Crystal & Symmetry & System & Theory & Remark & Result \\
\hline
gas-phase silylation Mo(CH2CHCH2)Cp(CO)2 + SiH4 → Mo(CH2CHCH2)(SiH3)(CO)2 + CpH & - & - & transition-state theory with Eckart tunneling on r2SCAN-D4//ωB97X-D3(BJ) & not checked against measurements & log10 of the bimolecular rate constant in cm³/(molecule·s) at 100 °C (high-pressure limit) -45.2; log10 of the bimolecular rate constant in cm³/(molecule·s) at 200 °C (high-pressure limit) -38.4; log10 of the bimolecular rate constant in cm³/(molecule·s) at 300 °C (high-pressure limit) -33.9; log10 of the bimolecular rate constant in cm³/(molecule·s) at 400 °C (high-pressure limit) -30.7 \\
reaction Ru(C2H5)Cp(CO)2* → Ru(C2H5)Cp(CO)* + CO* on Ru(0001) precovered with 5.0 C2H5 per nm² & - & simulation cell of 1.59 nm² in the surface plane & rev-vdW-DF2 & the layer rearranges into a higher form than its reference, and a lower one may exist; the search may have missed a lower arrangement of the layer & TS Ru···C distance (bond cleavage) 2.73 angstrom; transition-state imaginary-mode wavenumber with immobile slab atoms, sign dropped 186 cm^-1; net Bader charge on the adsorbate in the activated complex -0.89 e; change in forward activation energy on including zero-point energy -0.03 eV \\
otherwise H-covered Si(110) & - & reaction GeH3* + H* → GeH2* + H2(g) (elimination from an adsorbed fragment; the group's H leaves with the other site's H) at two bonded surface atoms (Si-GeH3 and Si-H), 1.25 nm² cell & HSE06-D3(BJ)//r2SCAN+rVV10 & not checked against measurements & energy of reaction to the separated products, best of the sites examined 1.63 eV \\
interstitial H near the Si3N4/Si(001) interface & - & 2.1 Å into Si from interface 1, 1 Si bonds at q = +1, 1 Si bonds at q = -1 & HISS & one site in one model; one charge is only metastable; the same calculation in HSE06 missed its lab check & 0/-1 trap level above the silicon valence band edge 1.62 eV \\
gas-phase reaction AlMe2(NHEt) → AlHMe2 + HN=CHMe & - & - & ωB97M(2)//PBE0-D3(BJ) & not checked against measurements; the saddle lies below the separated products & one-step activation enthalpy at 298 K 149.7 kJ/mol \\
the gas-phase dissociative ionization e⁻ + CrO2(OH)2 → CrO2(OH) + OH⁺ + 2 e⁻ & - & - & CCSD(T)//ωB97X-D3(BJ) & not checked against measurements; some of this molecule's thresholds have a large triples correction; spin-contaminated & 0 K thermochemical limit for the reaction 16.75 eV \\
B19 WIr & - & (111)-oriented single crystal, current direction [1-10], completely diffuse boundary scattering at the surfaces & r2SCAN + a Boltzmann size-effect model & not checked against measurements; its bulk resistivity comes from a calculation that missed its lab check & electrical resistivity as a 5 nm thin film at 295 K 19.7 μΩ cm; electrical resistivity as a 10 nm thin film at 295 K 15.7 μΩ cm; electrical resistivity as a 20 nm thin film at 295 K 13.6 μΩ cm \\
3C-SiC & F-43m & Mn_Si, defect charge +1, spin magnetic moment 2 μB & r2SCAN meta-GGA & - & nearest-neighbor Mn–C distance (4 C atoms) 1.91 angstrom; longitudinal force constant ΦL(Mn–C) for the 4 C atoms nearest to Mn 10.1 eV/Å² \\
gas-phase dissociative attachment (e + W(PF3)3 → PF3 + W(PF3)2⁻) & - & - & ωB97M-V//ωB97X-D3(BJ) & not checked against measurements & 0 K thermochemical limit for the reaction 0.76 eV \\
Mo(110) with 8.0 F/nm² on the terrace & - & etch step *MoF4 + *F → MoF5(g) (the Mo is an adatom, and takes F from the terrace), lateral cell area of 1.12 nm² & r2SCAN+rVV10 & not checked against measurements; a higher saddle may lie on the way & E_act 0.66 eV \\
amorphous In-Zn mixed oxide with a molar In-to-Zn ratio of 2:1 & - & In atom (bonded to 6 O; 3.81 Å from the defect) at an O vacancy (charge 0; the missing O was bonded to 3 In; nearest metals In at 1.7 Å, In at 1.8 Å, In at 2.8 Å, In at 3.3 Å and In at 3.7 Å) & r2SCAN meta-GGA & such values missed their lab check, which had only other elements; a learned potential made the glass & nuclear quadrupole interaction constant C_Q(¹¹⁵In) -300 MHz; electric field gradient asymmetry parameter 0.68 \\
interstitial H in amorphous In-Ga-Zn oxide (In:Ga:Zn = 2:2:1) & - & 168-atom sample no. 4, Fermi level at the conduction band minimum, against ½H2 & r2SCAN meta-GGA & a learned potential made the glass; not checked against measurements; includes a lasting rearrangement of the glass & defect formation energy at the lowest-energy site (q = -1, OH beside two trapped electrons) -0.62 eV \\
SiCl4 adsorbed on fluorinated monoclinic HfO2(001), with 7.6 bridging F per nm² & - & coverage 0.95 per nm², intact & HSE06-D3//r2SCAN+rVV10 & not checked against measurements; one of several forms of this termination; the surface is metastable, as it has a lower form; at best metastable, as a reacted form is lower in r2SCAN+rVV10 & adsorption energy E_ads (negative = exothermic) -0.69 eV \\
gas-phase reaction e + SiFClBr → SiFBr + Cl⁺ + 2e & - & - & r2SCAN-D4//ωB97X-D3(BJ) & not checked against measurements & 0 K thermochemical limit for the reaction 16.12 eV \\
Σ = 3 (44-5)_1/(-2-27)_2 asymmetrical [1-10] tilt boundary in b.c.c. tungsten & - & - & r2SCAN meta-GGA & - & shortest W-W contact 2.54 angstrom \\
amorphous HfSiO4 & - & one Ne atom, at one cell's bottleneck, in a ring of 4 Hf, 2 Si and 6 O atoms, centred 1.99 Å from the nearest atom of the undisturbed glass, closest contact Ne to O 2.41 Å, at the transition state & r2SCAN+rVV10 & a learned potential made the glass & rigid-host harmonic ω_max of the guest 290 cm^-1; 2nd highest harmonic vibrational wavenumber of the guest in the rigid glass 160 cm^-1 \\
amorphous Ga-Zn oxide (Ga:Zn = 1:2) & - & Ga atom (bonded to 4 O and 1 H; to 5 O without the defect; 1.85 Å from the defect) at an O vacancy holding two H (charge +2; as one H on metal and a hydroxyl; the missing O was bonded to 1 Ga and 3 Zn; nearest metals Ga at 1.9 Å, Zn at 1.9 Å, Zn at 2.1 Å, Zn at 2.8 Å and Zn at 3.3 Å) & HSE06 on r2SCAN geometries & such values missed their lab check; a learned potential made the glass & ⁷¹Ga quadrupolar coupling constant C_Q 14.7 MHz \\
Ni substituting for Al at the asymmetric 35.4° grain boundary (1 -4 1)/(-11 -4 5) (Σ27) in CsCl-type NiAl & - & lowest arrangement found, 3.83 antisite atoms per nm² & LAK + Landauer transport & the same calculation in r2SCAN missed its lab check on pure metals' clean boundaries; includes any change in the boundary's own structure & excess specific resistance relative to the clean boundary 0.158 fΩ m² \\
AlH2I adsorbed on Al-terminated RuAl(100) & - & - & RPBE//rev-vdW-DF2 & the same calculation in rev-vdW-DF2 missed its lab check & E_ads (negative if bound) -2.03 eV; ΔEf (vs. Al(s), HI(g), H2(g)) -2.15 eV \\
Nb5Ge3B & P63/mcm & r2SCAN structure & PBEsol + Boltzmann transport with a constant mean free path & the same calculation in r2SCAN missed its lab check & Hall carrier density at 295 K from the absolute value of the average Hall coefficient 20.9 ×10²² cm⁻³; Hall mobility at 295 K divided by the mean free path in nm 0.188 cm²/(V s) \\
AlH3(N(CH3)3) adsorbed on Al/Sc-terminated Al3Sc(111) precovered with 16.4 Al per nm² & - & simulation cell of 1.16 nm² in the surface plane & rev-vdW-DF2 & the surface itself rearranges & q_Bader(ads) -0.68 e; ΔΦ_ads -1.10 eV; top harmonic vibrational frequency of the adsorbed species 3051 cm^-1 \\
Ag adatom on free-standing monolayer 2H-MoSe2 & - & - & HSE06 hybrid DFT & such sites, shapes and spins missed their lab check & net magnetic moment from spin at q = +1 0.0 Bohr magnetons; d_min(Ag–Se) in charge state +1 2.77 angstrom; h_Ag above the outer atomic plane (q = +1) 2.01 angstrom; net Bader charge of Ag in the +1 charge state 0.54 e; net magnetic moment from spin at q = 0 1 Bohr magnetons; d_min(Ag–Se) in charge state 0 2.91 angstrom \\
amorphous InGaZnO4 of low density (5.53 g/cm³) & - & O atom (bonded to 1 In and 2 Ga; 3.06 Å from the defect) at an O vacancy (charge +2; the missing O was bonded to 1 Ga and 2 Zn; nearest metals Zn at 2.3 Å, Ga at 2.3 Å, Ga at 3.0 Å, Zn at 3.2 Å and Ga at 3.8 Å) & LAK on r2SCAN geometries & such values missed their lab check; a learned potential made the glass; includes a lasting rearrangement of the glass & nuclear quadrupole coupling constant C_Q of ¹⁷O 4.93 MHz \\
gaseous GeH(NMe2)3 & - & - & PBE0-D3(BJ) & - & Ge-H bond distance, center to ligand 1.536 angstrom; Ge-N bond distance, center to ligand 1.831 angstrom; IAO charge on the central Ge 1.10 e; q(Ge) of the central atom from Bader analysis 2.01 e \\